{"compound": "cleavage of the Si-H bond of SiH(GeH3)2-H (a cluster model of SiGe) by F⁻ with NH4⁺ in aqueous solution", "system": "3 further explicit waters, etchant at 1 mol/L, its parts already together, associative path", "method": "ωB97M-V/SMD//B3LYP-D4", "remark": "this method missed its lab check", "reactant-complex free energy at 25 °C, referenced to the free reactants [kJ mol⁻¹]": 27.4, "ΔG of TS1 for Si-F bond formation at 25 °C with respect to the separate reactants [kJ mol⁻¹]": 65.8, "relative Gibbs energy of the intermediate adduct (25 °C, separated reactants taken as zero) [kJ mol⁻¹]": 48.5, "free energy of the second transition state (Si–H bond breaking and hydrogen transfer) with respect to the isolated reactants at 25 °C [kJ mol⁻¹]": 98.7, "relative Gibbs energy of the post-reaction complex (25 °C, separated reactants as zero) [kJ mol⁻¹]": -8.5}
{"compound": "OH⁻-induced splitting of Si(OSiH3)(OH)2-OSiH3 (SiO2 model cluster) at its Si–O bond under aqueous conditions", "system": "1 further explicit water, etchant at 1 mol/L, associative path", "method": "ωB97M-V/C-PCM//B3LYP-D4", "remark": "this method missed its lab check; with so few waters the separated reactants lie too high, so the etchant seems too reactive", "reactant-complex free energy at 25 °C, referenced to the free reactants [kJ mol⁻¹]": -44.4, "first transition-state free energy with respect to infinitely separated reactants (silicon–oxygen bond formation and hydrogen transfer, 25 °C) [kJ mol⁻¹]": 2.1, "relative Gibbs energy of the intermediate adduct (25 °C, separated reactants taken as zero) [kJ mol⁻¹]": -44.4, "ΔG‡(TS2) with respect to the separated reactants for Si–O bond scission at 25 °C [kJ mol⁻¹]": -19.1, "relative Gibbs energy of the post-reaction complex (25 °C, separated reactants as zero) [kJ mol⁻¹]": -46.8}
{"compound": "cleavage of the Ge–Ge bond in the Ge cluster model Ge(GeH3)3-GeH3 by aqueous NH2O⁻", "system": "3 further explicit waters, etchant at 1 mol/L, direct path with no adduct", "method": "r2SCAN-D4/SMD//B3LYP-D4", "remark": "this method missed its lab check", "reactant-complex free energy at 25 °C, referenced to the free reactants [kJ mol⁻¹]": 25.5, "intermediate free energy referenced to the free reactants (bond broken, entering group bonded to the centre, 25 °C) [kJ mol⁻¹]": 90.8, "Gibbs free energy of the second transition state (H transfer) relative to the separated reactants at 25 °C [kJ mol⁻¹]": 123.0, "relative Gibbs energy of the post-reaction complex (25 °C, separated reactants as zero) [kJ mol⁻¹]": 60.7}
{"compound": "H3O⁺-mediated Mo–O bond hydrolysis in MoO2(OH)–OMoO2OH (MoO3 cluster model) in aqueous solution", "system": "3 further explicit waters, etchant at 1 mol/L, hydrolysis", "method": "LC-ωPBE-D3(BJ)/SMD//B3LYP-D4", "remark": "this method missed its lab check; includes the metal's uptake of water; the metal may hold too few waters; forms with a further bridge, which can be much lower, were left out", "reactant-complex free energy at 25 °C, referenced to the free reactants [kJ mol⁻¹]": 20.7, "relative Gibbs energy of the post-reaction complex (25 °C, separated reactants as zero) [kJ mol⁻¹]": 49.2}
{"compound": "OH⁻-induced splitting of Ge(SiH3)(OH)2-SiH3 (SiGe model cluster) at its Ge–Si bond under aqueous conditions", "system": "4 further explicit waters, etchant at 1 mol/L, associative path", "method": "PBE0-D3(BJ)/SMD//B3LYP-D4", "remark": "this method missed its lab check", "reactant-complex free energy at 25 °C, referenced to the free reactants [kJ mol⁻¹]": -3.0, "first transition-state free energy with respect to infinitely separated reactants (germanium–oxygen bond formation and hydrogen transfer, 25 °C) [kJ mol⁻¹]": 29.5, "free energy of intermediate 1 (adduct) at 25 °C with respect to the separated reactants [kJ mol⁻¹]": 20.0, "ΔG‡(TS2) with respect to the separated reactants for Ge–Si bond scission at 25 °C [kJ mol⁻¹]": 73.5, "Gibbs free energy of the second intermediate (bond cleaved, new group on the central atom) relative to the separated reactants at 25 °C [kJ mol⁻¹]": 64.4, "free energy of the third activated complex (H transfer) relative to the sum of the individual reactant free energies at 25 °C [kJ mol⁻¹]": 69.4}
{"compound": "wet-etch step in which HF in water breaks the Si-O bond of the SiO2 cluster model Si(OH)2F-OSi(OH)3", "system": "no further explicit waters, etchant at 1 mol/L, associative path", "method": "DLPNO-CCSD(T)/CBS//B3LYP-D4 plus ωB97M-V/SMD solvation", "remark": "this method missed its lab check", "reactant-complex free energy at 25 °C, referenced to the free reactants [kJ mol⁻¹]": 6.4, "first transition-state free energy with respect to infinitely separated reactants (silicon–fluorine bond formation and hydrogen transfer, 25 °C) [kJ mol⁻¹]": 102.1, "relative Gibbs energy of the intermediate adduct (25 °C, separated reactants taken as zero) [kJ mol⁻¹]": 4.5, "G(TS2) − G(separated reactants) for Si–O bond breaking with H transfer at 25 °C [kJ mol⁻¹]": 104.7, "relative Gibbs energy of the post-reaction complex (25 °C, separated reactants as zero) [kJ mol⁻¹]": -6.5}
{"compound": "aqueous cleavage of the Si-Si bond of SiH-Si at a corner of a ten-atom cage cut from silicon and capped with H, as on a (111) face (a cluster model of silicon) by F⁻ with NH4⁺", "system": "3 further explicit waters, etchant at 1 mol/L, its parts already together, direct path with no adduct", "method": "r2SCAN-D4/SMD//B3LYP-D4", "remark": "this method missed its lab check", "reactant-complex free energy at 25 °C, referenced to the free reactants [kJ mol⁻¹]": 28.1, "intermediate free energy referenced to the free reactants (bond broken, entering group bonded to the centre, 25 °C) [kJ mol⁻¹]": 102.9, "free energy of the second transition state (Si–O bond formation and hydrogen transfer) with respect to the isolated reactants at 25 °C [kJ mol⁻¹]": 111.6, "relative Gibbs energy of the post-reaction complex (25 °C, separated reactants as zero) [kJ mol⁻¹]": 11.8}
{"compound": "the aqueous oxidation of the Si-H bond of SiH2(SiH3)-H (a cluster model of silicon) by H2O2 with NH3", "system": "3 further explicit waters, etchant at 1 mol/L, its parts already together, multistep oxidation", "method": "LC-ωPBE-D3(BJ)/SMD//B3LYP-D4", "remark": "this method missed its lab check", "reactant-complex free energy at 25 °C, referenced to the free reactants [kJ mol⁻¹]": 27.0, "ΔG of TS1 for Si-O bond formation at 25 °C with respect to the separate reactants [kJ mol⁻¹]": 67.5, "relative Gibbs energy of the intermediate adduct (25 °C, separated reactants taken as zero) [kJ mol⁻¹]": 62.2, "relative Gibbs energy of TS2 at 25 °C (forming H–O, breaking Si–H and O–O, separated reactants = 0) [kJ mol⁻¹]": 131.8, "relative Gibbs energy of the post-reaction complex (25 °C, separated reactants as zero) [kJ mol⁻¹]": -391.0}